Computed values

* a-InGaO (In:Ga = 1:2), O atom (bonded to 3 Ga at 1.79 to 1.93 Å), non-defective cell, melt-quench realization 4: HSE06 on r2SCAN geometries (remark: such values missed their lab check; a learned potential made the glass; the sign means little, as η is near 1) quadrupole coupling C_Q of ¹⁷O 4.79 MHz
* H₂O on Al-terminated D0₂₃-ZrAl₃(110): detailed balance with unit sticking on rev-vdW-DF2 (remark: this method missed its lab check on binding energies) log10 of the desorption rate constant in s⁻¹ (200 °C) 9.5, log10 of the desorption rate constant in s⁻¹ (300 °C) 10.4, log10 of the desorption rate constant in s⁻¹ (400 °C) 11.0
* cubic Co [Fm3̄m], step running along the [011] direction on the (100) facet, vicinal model: unreconstructed (3 1̄ 1), single-height steps, terrace width = 3.7 Å: PBEsol (remark: the same calculation in r2SCAN+rVV10 missed its lab check) step formation energy per period 189 meV, step formation energy per length 77.2 meV/Å
* cubic SiC [F4̄3m], Nb_Si substitutional defect in the Si core of a pure-edge Lomer dislocation, Burgers vector 1/2⟨110⟩, line along ⟨110⟩, glide plane (001), core structure: 5/7 ring, one defect per 12.3 Å of line: r2SCAN (remark: this method missed its lab check in Si; the crystal between the cell's cores is strongly sheared) binding energy to the dislocation (positive if they attract, Fermi level 0.34 eV above the valence band) 1.51 eV, binding energy to the dislocation (positive if they attract, Fermi level 1.66 eV above the valence band) 1.76 eV
* hexagonal tantalum nitride (TaN) [P6̄2m], vacancy-assisted scandium migration, substitutional on the Ta site, paired with V_Ta: RPBE on r2SCAN geometries (remark: the same calculation in r2SCAN missed its lab check; may not be converged with the cell's size) activation energy of diffusion at a fixed vacancy concentration 3.99 eV
* an extra Mo atom in amorphous CaMgSi2O6, charge +1, Fermi level at mid-gap, mean over cells' lowest sites: PBEsol on r2SCAN geometries (remark: not checked against measurements; a learned potential made the glass) solution energy (against bulk Mo) 2.87 eV, solution energy (against a free Mo atom) -4.25 eV
* β polymorph of Ga₂O₃ (C2/m) with 6.3×10²⁰ niobium atoms per cm³ in place of 1.67% of its gallium atoms, neutral dopant in a periodic supercell, site coordinated by 6 O, undoped r2SCAN lattice parameters, Cs site symmetry, without SOC: r2SCAN (remark: not checked against measurements; dopant states pin the Fermi level, so the carrier count is an estimate) magnetic moment per dopant 1.07 μB, magnetic moment on Nb 0.83 μB, magnetic moment on Nb's neighbors 0.00 μB
* amorphous oxide with a metal composition of In:Ga:Zn = 4:1:1, O atom (bonded to 2 In and 1 Zn; 3.28 Å from the defect) at an O vacancy holding one H (charge +1; as H on metal; the missing O was bonded to 3 In; nearest metals In at 2.1 Å, In at 2.3 Å, In at 2.5 Å, In at 3.1 Å and In at 3.2 Å): LAK on r2SCAN geometries (remark: such values missed their lab check; a learned potential made the glass) quadrupole coupling C_Q of ¹⁷O 3.99 MHz
* amorphous oxide with a metal composition of In:Ga:Zn = 1:2:1, Zn atom (bonded to 4 O; 3.96 Å from the defect) at an O vacancy (charge +2; the missing O was bonded to 1 In, 1 Ga and 1 Zn; nearest metals Zn at 2.5 Å, In at 2.8 Å, Ga at 2.9 Å, Ga at 3.2 Å and Zn at 3.3 Å): r2SCAN (remark: such values missed their lab check; a learned potential made the glass) quadrupole coupling C_Q of ⁶⁷Zn 27.3 MHz, field-gradient asymmetry η 0.26
* rutile GeO₂ [P4₂/mnm], substitutional chromium impurity at the germanium site, most favourable atomic arrangement for each defect charge: r2SCAN (remark: the supercell may bias an open shell's anisotropy; not checked against measurements) lowest principal value of the elastic dipole (positive if it expands the crystal) (charge 0) 0.2 eV, middle principal value of the elastic dipole (positive if it expands the crystal) (charge 0) 0.2 eV, highest principal value of the elastic dipole (positive if it expands the crystal) (charge 0) 2.7 eV
* bare Mo(110), surface Mo atom (bonded to H and 10 Mo, and to Si of the adsorbate; level with the adsorbate-free surface's top heavy atom; one of 3 alike) beside intact adsorbed SiH3Cl, coverage 0.89 per nm²: r2SCAN ΔSCF on r2SCAN+rVV10 geometries (remark: its lab check passed, but had no case like this; at best metastable, as a reacted form is lower) core-level Mo 3d5/2 binding energy (from the Fermi level, calibrated to one measured line) 227.65 eV, core-level Mo 3d5/2 binding-energy shift (relative to the substrate's own line) -0.25 eV, initial-state part of the Mo 3d5/2 shift (relative to the substrate's own line) -0.20 eV, final-state (screening) part of the Mo 3d5/2 shift (relative to the substrate's own line) -0.05 eV
* wurtzite GaN alloyed with Ca and Zr at 16.7% and 16.7% of the cation sites, respectively, (0001) film, +2% epitaxial strain, one Ga₃₂Ca₈Zr₈N₄₈ SQS supercell, single-domain state: PBEsol (remark: the same calculation in r2SCAN+rVV10 missed its lab check) piezoelectric constant d33,f of a clamped film (along its normal) 11.46 pm/V
* amorphous oxide with a metal composition of In:Ga:Zn = 3:1:1, O atom (of a hydroxyl; neighbours Ga at 1.90 Å (which has 4 O), In at 2.25 Å (6 O); H at 0.979 Å; 0.98 Å from the defect) at interstitial H (charge -1; as a hydroxyl; nearest metals Ga at 2.5 Å, In at 2.6 Å, In at 2.6 Å, Ga at 2.6 Å and In at 3.1 Å): HSE06 on r2SCAN geometries (remark: such values missed their lab check; a learned potential made the glass; metals trap two of the electrons, and in HSE06 such forms are almost never as stable as charge +1) quadrupole coupling C_Q of ¹⁷O -6.03 MHz, field-gradient asymmetry η 0.51
* decomposition of SiH₃N(CH₃)₂* to N(CH₃)₂* + SiH₃* on acac-covered Ni/Si-terminated NiSi(111) at 1.9 acac/nm², 1.54 nm² cell, acac: acetylacetonate: harmonic transition-state theory on rev-vdW-DF2 (remark: this method missed its lab check on clean surfaces' barriers; no saddle, and the path may rise further; may be too fast, as any rise to the separated fragments isn't counted) log10 of the reaction probability per collision from the gas (300 °C, if the layer doesn't block it) -6.8
* SiH₃–Cl bond-breaking step SiH₃Cl* → SiH₃* + Cl* on Si-terminated TaSi₂(101̄2) with 3.9 N(CH₃)₂ nm⁻² preadsorbed, surface cell area 1.53 nm²: optB88-vdW//rev-vdW-DF2 (remark: the same calculation in rev-vdW-DF2 missed its lab check on clean surfaces' barriers; a pose with a barely broken bond is lower; an adsorbed state may be short-lived; the layer rearranges into a higher form than its reference, and a lower one may exist) activation barrier from the adsorbed reactant 1.11 eV
* V_N–O complex near the Al₂SiO₅/GaN(0001) interface, depth 1.5 Å in the GaN, Ga-polar (0001) face against Al₂SiO₅, interface 1: HSE06 (remark: one site in one model; the defect moves or rebonds away from this site; not checked against measurements) binding energy (positive if bound) relative to a free O atom (charge +1 before and after) 7.25 eV
* the reaction HI* → H* + I* on Rh(111) precovered with 3.0 PF3 per nm², 1.01 nm² cell: rev-vdW-DF2 (remark: the saddle is mainly another motion than the bond's breaking) I-H distance in the transition state (breaking bond) 1.67 Å, magnitude of the transition state's imaginary frequency (rigid slab) 232 cm-1, net Bader charge on the adsorbate in the transition state 0.24 e, zero-point correction to the forward barrier -0.03 eV
* α-CaF₂, oxygen–fluorine defect pair (O_F–Fᵢ), charge -1, C3v symmetry, local vibrational mode: the 2nd highest of 3, 2-fold degenerate: r2SCAN (remark: may lie within the host's longitudinal optical band) harmonic wavenumber 452 cm-1, harmonic wavenumber (from the fewer displacements used to compare functionals) 459 cm-1
* P-4m2 InAlP₂ with 6.8×10²⁰ Cd atoms/cm³ occupying 6.25% of the In positions, chemically ordered alloy, periodic neutral impurities, r2SCAN lattice of the undoped host, spin-orbit coupling neglected: HSE06 on r2SCAN geometries (remark: not checked against measurements) band velocity relative to the undoped band's (corrected for the array's band folding, at the Fermi surface) 1, spectral weight kept by the unfolded band (at the Fermi surface) 85 %, share of the band on Cd (at the Fermi surface) 4.3 %, share of the band on the replaced atom before doping (at the Fermi surface) 1.1 %
* Ti-doped Zn₂SnO₄ (P₄₁₂₂), 6.25% Ti_Zn, 1.5×10²¹ cm⁻³, neutral periodic dopants (6 O neighbours), undoped r2SCAN lattice, 2 site symmetry: r2SCAN (remark: not checked against measurements) mean linear lattice strain if the cell were freed 0.340 %, lattice strain along c if the cell were freed 0.224 %, lattice strain perpendicular to c if the cell were freed 0.398 %, linear lattice strain per dopant density 2.21 Å³, calculated change in the band gap from the dopants' lattice strain alone -0.039 eV
* rutile SnO₂ [P4₂/mnm], antimony–vacancy defect pair (Sb_Sn–V_Sn), charge -2, spin 1/2, about C1 symmetry, nucleus: Sn with 6 O at 1.94 to 2.10 Å, 4.73 Å from the atom with the most spin: PBEsol on HSE06 geometries (remark: not fully relaxed) net spin on the atom (in its Voronoi cell) 0.000 electrons
* gas-phase dissociative ionization e⁻ + Zr(OMe)4(NCMe) → Zr(OMe)3(NCMe)⁺ + OCH3 + 2 e⁻, NCMe: acetonitrile: B2GP-PLYP-D3(BJ)//ωB97X-D3(BJ) (remark: not checked against measurements) thermochemical threshold energy at 0 K 8.74 eV
* amorphous Ga₂O₃, H on metal at an O vacancy holding two H (charge +2): HSE06 on r2SCAN geometries (remark: such values missed their lab check, which had only other elements; a learned potential made the glass) size of the quadrupole coupling C_Q of ²H (mean over 8 sites) 0.075 MHz, size of the quadrupole coupling C_Q of ²H (lowest of 8 sites) 0.059 MHz, size of the quadrupole coupling C_Q of ²H (highest of 8 sites) 0.100 MHz, scatter (1σ) of the size of the quadrupole coupling C_Q of ²H (over 8 sites) 0.015 MHz
* amorphous In-Ga oxide (In:Ga = 1:1), O atom (bonded to 3 In and 1 Ga at 1.90 to 2.29 Å), defect-free, quenched sample 8: r2SCAN (remark: such values missed their lab check; a learned potential made the glass) quadrupole coupling C_Q of ¹⁷O 2.32 MHz, field-gradient asymmetry η 0.27
* the gas-phase protolysis Zr(OH)F3 + H2O → Zr(OH)2F2 + HF: CCSD(T)//ωB97X-D3(BJ) (remark: the same calculation in ωB97M-V missed its lab check on transition metals' reaction enthalpies) reaction enthalpy at 298 K 42.5 kJ/mol
* Ta2C [P-3m1], interstitial Cl, most stable site, Cl takes a site of C and pushes that atom out, Cl next to 6 Ta, host C displaced off the lattice sites: r2SCAN shortest Cl-Ta distance 2.36 Å, distance of Cl from the nearest ideal C site (a vacated one) 0.01 Å
* a-GaZnO (Ga:Zn = 5:1), Zn atom (neighbours O at 1.91, 1.95, 1.99 and 2.03 Å; nearest metal Ga at 2.83 Å; 2.49 Å from the defect) at an O vacancy (charge +2; the missing O was bonded to 2 Ga and 1 Zn; nearest metals Ga at 2.0 Å, Ga at 2.1 Å, Zn at 2.5 Å, Ga at 3.6 Å and Zn at 3.7 Å): HSE06 on r2SCAN geometries (remark: such values missed their lab check; a learned potential made the glass) quadrupole coupling C_Q of ⁶⁷Zn 17.8 MHz, field-gradient asymmetry η 0.47
* sphalerite ZnSe, chlorine–indium defect pair (Cl_Se–In_Zn), charge 0, atom: Se with 3 Zn at 2.43 to 2.45 Å and 1 In at 2.72 Å, 2.7 Å from the defect: HSE06 ΔSCF on r2SCAN geometries (remark: such values missed their lab check, which had only other elements) core-level Se 3d binding-energy shift (relative to the perfect crystal) -0.25 eV
* α-cristobalite SiO2(101) with 4.9 single silanols per nm², etch step (*NH)SiF2(CH3) + HF(g) + NH3(g) → *NH2 + NH3(g) + SiF3(CH3)(g) (HF breaking the last Si-N back bond, with NH3 as the proton's relay), 1.63 nm² cell: rev-vdW-DF2//r2SCAN+rVV10 (remark: r2SCAN+rVV10 missed its lab check on barriers; a lower path may exist) transition-state energy (relative to the separated reactants) -1.05 eV, reverse barrier (from an intermediate) 0.26 eV
* baddeleyite (ZrO₂), chlorine–germanium defect pair (Cl_O–Ge_Zr), most favourable atomic arrangement for each defect charge: HSE06 (remark: not checked against measurements) lowest principal value of the elastic dipole (positive if it expands the crystal) (charge -1, Fermi level at the valence band top) 6.8 eV, middle principal value of the elastic dipole (positive if it expands the crystal) (charge -1, Fermi level at the valence band top) 16.6 eV, highest principal value of the elastic dipole (positive if it expands the crystal) (charge -1, Fermi level at the valence band top) 26.4 eV
* m-HfO₂, carbon–tin defect pair (C_O–Sn_Hf), O site with Hf coordination number 3 and average bond distance 2.08 Å, supercell moment 0 μB for charge +2, 1 μB for charge +1, metastable atomic arrangement for charge +1: HISS (remark: it has rearranged away from the named sites; one charge is never the lowest (negative U); the host also self-traps holes; such values missed their lab check) emission width at 0 K (hole capture at charge +1) 0.50 eV
* amorphous oxide with a metal composition of In:Ga:Zn = 2:3:1, O atom (bonded to 3 In and 1 Ga; 2.74 Å from the defect) at an O vacancy (charge 0; the missing O was bonded to 2 In and 2 Ga; nearest metals Ga at 1.7 Å, In at 1.9 Å, Ga at 2.6 Å, In at 2.7 Å and Ga at 3.6 Å): LAK on r2SCAN geometries (remark: such values missed their lab check; a learned potential made the glass) quadrupole coupling C_Q of ¹⁷O -1.20 MHz